First-principles data

Crystal; Symmetry; System; Functional; Remark; Result
BaAl2TiO6; R32; -; GW (G0W0 from r2SCAN); -; calculated lowest direct bandgap 3.432 eV
LaErCu2Si2; P-3m1; -; SevenNet-0 (machine-learned potential); without LO-TO splitting; highest optical phonon frequency at Γ 277 cm-1
CuSnO2; C2/m; -1.5% biaxial strain in the (010) plane; r2SCAN+D3(BJ); -; mean atomic volume 16.1 Å³/atom
Hf2Mo2TiO10; R3m; -; DFT (r2SCAN); -; mean atomic volume 10.1 Å³/atom
PtIrNi; P3m1; on the lattice of PtCoNi; N12; -; mean density of states in a window of roughly ±0.2 eV centred on EF 1.602 states/eV per atom
VPt2SSe5; P3m1; on the lattice of TaPt2SSe5; r2SCAN+rVV10; -; "mean density of states in a window of roughly ±0.2 eV centred on EF 0.320 states/eV per atom; spin polarization near the Fermi level 60.70 %; highest spin magnetic moment among all atomic sites 1.534 μ_B"
BaVNiP2; I-4m2; -2% biaxial strain in the (001) plane; PBEsol+SOC; -; "mean density of states in a window of roughly ±0.2 eV centred on EF 0.541 states/eV per atom; highest spin magnetic moment among all atomic sites 0.895 μ_B; maximum magnitude of the site-projected orbital moment 0.003 μ_B"
Fe5Pt4Pd; Pmmm; at 12 GPa; DFT (PBEsol); -; "a 2.641 Å; b-axis length 3.653 Å; unit-cell edge length c 13.21 Å; ρ 15.19 g/cm³; mean nearest-neighbour (NN) spacing 2.610 Å; minimum distance from Fe to its nearest neighbors 2.604 Å"
CuCdAlS3; Cm; -; GW (G0W0 from HSE06); -; calculated band gap 1.91 eV
ScZrTaO6; P42nm; at 10 GPa; hybrid DFT (HSE06); -; calculated band gap 4.74 eV
Sr2CrTaO6; P4/mcc; -; DFT (r2SCAN); not the ground state; "highest spin magnetic moment among all atomic sites 2.771 μ_B; 50th-percentile optical transition energy 7.328 eV; energy relative to the ordered I4/m structure 34.71 meV per atom"
ScInAlN3; P3m1; +1.2% uniaxial strain along [0001]; DFT (PBEsol); -; mean atomic volume 13.4 Å³/atom
CaMnF6; P312; -; r2SCAN+SOC; -; "highest spin magnetic moment among all atomic sites 2.767 μ_B; maximum magnitude of the site-projected orbital moment 0.018 μ_B; energy difference ΔE with respect to the R-3 phase 5.76 meV per atom"
C10H10I2CdN6O2; P-1; -; r2SCAN+D3(BJ); doubtful: it includes the strain energy of another functional's geometry; ΔHf -0.28 eV atom⁻¹
Mn2PdAuSb2; P-4m2; -; DFT (r2SCAN); -; "mean density of states in a window of roughly ±0.2 eV centred on EF 0.197 states/eV per atom; spin polarization near the Fermi level 65.45 %; highest spin magnetic moment among all atomic sites 4.284 μ_B"
Sr2TiNbO6; I4/m; -; optPBE-vdW; -; mean density of states in a window of roughly ±0.2 eV centred on EF 0.233 states/eV per atom
Au2InSb; P21/m; P21/m order with 60% unlike pairs; DFT (PBEsol); -; mean density of states in a window of roughly ±0.4 eV centred on EF 0.408 states/eV per atom
CsSnBiBr6; P-31c; -; DFT (PBEsol); -; ΔHf -1.15 eV atom⁻¹
YInF6; R-3; -; DFT (r2SCAN); -; "G_VRH 15.14 GPa; polycrystalline Young's modulus (Hill) 26.59 GPa; C11 25.58 GPa; C12 -17.28 GPa; C13 9.25 GPa"
lutetium orthoniobate; I41/amd; -; WC; -; orientationally averaged effective hole mass (harmonic average) 1.466 m0
CaMnAsH; P4/nmm; -; PET-OMat-S (machine-learned potential); -; K0 63 GPa
carbon ditelluride; Cmce; at 2 GPa; r2SCAN+rVV10; -; "mean density of states in a window of roughly ±0.2 eV centred on EF 0.059 states/eV per atom; enthalpy relative to the P42/mnm phase -53.42 meV per atom"
Lu2CuO4; I4/mmm; -; DFT (r2SCAN); -; mean density of states in a window of roughly ±0.2 eV centred on EF 0.094 states/eV per atom
Y5Cu4Al; P4/mmm; on the lattice of Sc5Cu4Al; DFT (r2SCAN); -; "mean density of states in a window of roughly ±0.2 eV centred on EF 0.458 states/eV per atom; G_VRH 52.62 GPa; polycrystalline Young's modulus (Hill) 141.2 GPa; C11 190.3 GPa; C12 124.8 GPa; C13 129.7 GPa"
MAX-phase Zr2InN; -; +1% uniaxial strain along [0001], other dimensions held; DFT-LDA; -; mean density of states in a window of roughly ±0.2 eV centred on EF 0.410 states/eV per atom
Ni2Fe; P2/m; -; DFT (PBEsol); -; average distance from the Fe site to its 12 nearest neighbors 2.472 Å
BeHg2SSe2; Imm2; -; DFT (PBEsol); -; ΔHf -0.35 eV atom⁻¹
orthoenstatite-type magnesium metagermanate; -; -0.75% biaxial strain in the (001) plane; r2SCAN+D3(BJ)-ATM; -; "orientationally averaged effective hole mass (harmonic average) 6.332 m0; energy difference ΔE with respect to the unstrained lattice 0.908 meV per atom; average in-plane stress (tensile positive) -1.744 GPa"
ordered Mg0.5Hg0.5S; P3m1; -; DFT (r2SCAN); -; ΔHf -0.94 eV atom⁻¹
CO2-III; Cmce; +1.5% biaxial strain in the (010) plane; PET-MAD-S 1.6+D3(BJ) (machine-learned potential); -; "energy difference ΔE with respect to the unstrained lattice 0.328 meV per atom; average in-plane stress (tensile positive) 0.225 GPa"
Au2ClF3; C2; +3.6% shear strain between [001] and [010]; HSE06+D3(BJ); -; calculated lowest direct bandgap 0.696 eV
Pb5SnS5Te; P3m1; -1.5% biaxial strain in the (0001) plane, other dimensions held; r2SCAN+rVV10; -; calculated band gap 0.00 eV